First-principles data

According to r2SCAN meta-GGA, an O atom (bonded to 2 Ga and 1 Zn; 3.12 Å from the defect) at interstitial H (charge -1; as H on metal; nearest metals Zn at 1.7 Å, Ga at 1.7 Å, Zn at 3.1 Å, Ga at 3.2 Å and Zn at 3.2 Å) in amorphous Ga-Zn-O with Ga:Zn = 5:1 (remark: such values missed their lab check; a learned potential made the glass; usually not the lowest form at this charge; includes a lasting rearrangement of the glass) has a quadrupole coupling C_Q of ¹⁷O of 5.64 MHz and a field-gradient asymmetry η of 0.35.

At the HSE06-D3(BJ)//r2SCAN+rVV10 level, the reaction [C5H7O2]* + Ru(C6H6)(chd) → [C5H7O2]Ru(C6H6)* + chd (Ru(C6H6)(chd) = (benzene)(1,3-cyclohexadiene)ruthenium) at a full inhibitor layer of acetylacetone (enol) (bound by Hacac + NH2* → C5H7O2* + NH3; 3.4 per nm²) on NH₂/NH-terminated amorphous Si₃N₄ (4.3 NH₂/nm², 4.3 NH/nm²) (1.16 nm² surface unit cell) (remark: not checked against measurements; its edge-sharing tetrahedra may be unusually reactive; one patch of a glass that a learned potential made; the slab has a lower form) shows a reaction energy (from the separated reactants to the separated products) of 2.89 eV.

At the dielectric-dependent range-separated hybrid r2SCAN level, an adatom of Pt on free-standing monolayer 2H-WSe2 (remark: such values missed their lab check) shows a transition level above valence band (0/-1) of 2.37 eV, a transition level below conduction band (0/-1) of 0.21 eV and a transition level relative to the vacuum level (0/-1) of -3.40 eV.

At the rev-vdW-DF2 level, the decomposition of surface-bound N₂ to 2 surface-bound nitrogen atoms on the Ir(211) facet (remark: this method missed its lab check; a much lower path may exist) shows an activation barrier from the adsorbed reactant of 1.50 eV and an energy of the transition state relative to the gas-phase reactant of 0.51 eV.

At the RPBE level, a Ga dangling bond (backed by three N) near the interface of Si3N4 on the polar faces of GaN (0.6 Å into the GaN from interface 1, the Ga face, (0001), of GaN against Si3N4, total charge 0, reaction: Ga• + H2 → Ga-H + H) (remark: one path at one site in one model; the released atom ends up bonded, not free; the H2 is bound to the site; not checked against measurements) shows an energy of the initial state relative to the neutral dangling bond alone and H2 in the gas of 1.08 eV, an energy of the transition state relative to the neutral dangling bond alone and H2 in the gas of 1.78 eV, an energy of the final state relative to the neutral dangling bond alone and H2 in the gas of 0.47 eV and a reaction energy from separated reactants to separated products of 1.56 eV.

According to r2SCAN meta-GGA, elemental tantalum [#229] (fully relaxed (123)[111̄] shear deformation) has a strain energy (at 11.4% shear strain) of 39.1 meV/atom, a strain energy (at 12.2% shear strain) of 43.8 meV/atom, a strain energy (at 14% shear strain) of 53.9 meV/atom, a strain energy (at 17.5% shear strain) of 80.0 meV/atom, a strain energy (at 21% shear strain) of 114.7 meV/atom and a strain energy (at 23% shear strain) of 137.2 meV/atom.

At the ωB97M-V/SMD//B3LYP-D4 with no outer waters level, [Zn(H₃SiO₄)₂(H₂O)₃] in water (trigonal bipyramidal, singlet, ligand bound by 2 O, protonated at O ×6; ligand, in any protonation state: silicate) shows a HOMO energy of -10.258 eV, a LUMO energy (may be a diffuse state) of 0.322 eV, a continuum solvation energy of -258.0 kJ/mol and a dipole moment of 21.12 D.

According to r2SCAN on r2SCAN+rVV10 geometries, a surface O atom (bonded to 3 Hf, and to Hf of the adsorbate; 0.4 Å below the adsorbate-free surface's top heavy atom) beside intact adsorbed HfCl4 on clean monoclinic HfO₂(1̄11) slab (adsorbate coverage of 0.76 per nm²) (remark: partly dissociated, with a bond stretched by over 18%) has a Bader charge of O (ground state) of -1.33 e and a Bader charge of O (with the core hole, counting its charge) of -0.82 e.